First-principles data

With DFT (r2SCAN), we obtain for CsVO2(SeO3) (P21) a ratio of bulk to shear moduli (K/G) of 2.28, a longitudinal elastic wave velocity (vl) of 3.40 km/s, a transverse sound velocity of 1.79 km/s, a vm of 2.00 km/s, a Debye temperature (ΘD) of 225 K and a lower limit of lattice thermal conductivity of 0.55 W/m-K.
With r2SCAN+rVV10, we obtain for Ta3SI7 (P3m1) an average QTAIM atomic volume of Ta of 15.3 Å³, an average QTAIM atomic volume of S of 26.1 Å³ and an average QTAIM atomic volume of I of 37.7 Å³.
With DFT (r2SCAN), we obtain for BaCu2Au3 (P6/mmm) an average Ba Bader charge of 1.35 e, an average Cu Bader charge of 0.16 e and an average Au Bader charge of -0.56 e.
With DFT (r2SCAN), we obtain for BaRhAl2 (Cmcm) an average QTAIM atomic volume of Ba of 29.1 Å³, an average QTAIM atomic volume of Rh of 35.7 Å³ and an average QTAIM atomic volume of Al of 15.4 Å³.
With r2SCAN+rVV10 shifted to the HSE06 gap, we obtain for C10H24CuN4O14 (P-1) a photon energy at which the direct absorption coefficient reaches 1 μm⁻¹ of 5.93 eV, a computed E_onset − Eg of 1.40 eV, a photon energy at which the direct absorption coefficient reaches 10 μm⁻¹ of 6.16 eV, an α at 589 nm (direct transitions only) of 0.00 per μm and a photovoltaic efficiency limit of a 0.5 μm film from direct optical transitions of 0.0 %.
With r2SCAN + SOC, we obtain for C9H13N5S2 (P-1) a spin-splitting energy ΔE (VB) of 0.00 meV, an α (VB spin splitting) of 0.00 eV Å, a spin splitting of the conduction band of 0.00 meV and a coefficient α of the linear-in-k spin splitting in the conduction band of 0.00 eV Å.
Calculations on Ru5ZnAl6 (Immm) with DFT (r2SCAN) yield a ΔHf of -0.71 eV per atom.
Calculations on (NH4)2S2O5 (Pnma) with r2SCAN+rVV10 yield an electron effective mass m* of 3.90 m_0.
With DFT (r2SCAN), we obtain for CsGd(SeO4)2 (P-3) an EFG Vzz (Cs) of 5.90 ×10²¹ V/m², a Cs-site field-gradient asymmetry parameter of 0.00, an absolute value of eQV_zz/h at the cesium nucleus of 0.489 MHz, a Cs NQR frequency ν_NQR (highest line) of 0.105 MHz, an EFG Vzz (Gd) of -5.93 ×10²¹ V/m² and a Gd-site field-gradient asymmetry parameter of 0.00.
With r2SCAN+U, we obtain for Rb2NiAuO4 (Cm) a 44 component of the elastic stiffness tensor in Voigt notation of 6.2 GPa, a 55 component of the elastic stiffness tensor in Voigt notation of 16.7 GPa, a 66 component of the elastic stiffness tensor in Voigt notation of 7.7 GPa, a 15 component of the elastic stiffness tensor in Voigt notation of -0.3 GPa, a 25 component of the elastic stiffness tensor in Voigt notation of -0.2 GPa and a 35 component of the elastic stiffness tensor in Voigt notation of -0.4 GPa.
With r2SCAN+rVV10, we obtain for RbTcCl6 (R-3m) an interband ε2 at 3 eV of 3.3 and an interband ε2 at 5 eV of 2.4.
Calculations on Tl2LaPmS4 (P2/m) with r2SCAN+rVV10 yield a NN Pm–S separation of 2.83 Å, a NN La–S separation of 2.88 Å and a NN Tl–S separation of 3.22 Å.